compound & space group & case & functional & remark & result \\
\hline
TlNiGaF6 & P312 & neutral O interstitial, 27-atom cell & DFT-LDA & - & net spin magnetisation per cell 6 Bohr magnetons; largest single-site spin moment (m$_{max}$) 1.656 Bohr magnetons \\
rhombohedral NiCu$_{3}$Al & No. 160 & - & GGA-PBEsol & - & elastic Debye temperature θ$_{D}$ 410.2 K \\
triclinic Y$_{3}$TaO$_{7}$ & No. 2 & nitrogen replacing oxygen (site 1 of 7), 1 of 28 replaced & GGA-PBEsol & - & substitutional energy 5.24 eV \\
Al4TiGeO10 & Amm2 & N substituting for O (next to 2 Al and 1 Ti), 1 in 30 & GGA-PBEsol & doubtful & theoretical largest E$_{g}$ near the Fermi energy 1.876 eV \\
rhombohedral ScInTe$_{2}$ & No. 166 & - & PET-MAD-S 1.6 (machine-learned potential) & - & bulk modulus K 35 GPa \\
rhombohedral InGaF$_{6}$ & No. 148 & (11-20) slab, 12.9-Å-thick slab & DFT-LDA & doubtful: it includes the strain energy of another functional's geometry & E$_{surf}$ 0.95 J/m² \\
tetragonal VMnAl$_{2}$ & No. 123 & rhenium replacing manganese, 1 of 8 replaced & DFT-LDA & doubtful: it includes the strain energy of another functional's geometry & substitutional energy 0.44 eV \\
Zr4Ir4Cu4Al3Ga & P-43m & - & GGA-PBEsol & - & theoretical electronic band gap 0.00 eV \\
triclinic ZnCdGe$_{2}$As$_{4}$ & No. 1 & - & GGA-PBEsol & - & E$_{f}$ -0.08 eV/atom \\
rhombohedral Zr$_{6}$Mn$_{7}$ & No. 166 & (10-11) slab, 8.4-Å-thick slab & GGA-PBEsol & doubtful: the cells may be in different spin or electronic states, so their differences needn't come from the stated change & net spin moment 0.25 μB per atom \\
tetragonal Mg$_{2}$NbPd$_{3}$ & No. 123 & - & PET-MAD-S 1.6 (machine-learned potential) & - & bulk modulus K 110 GPa \\
orthorhombic PbCd$_{3}$Se$_{2}$Te$_{2}$ & No. 38 & (010) slab, 5.0-Å-thick slab & DFT-LDA & - & IP 5.35 eV \\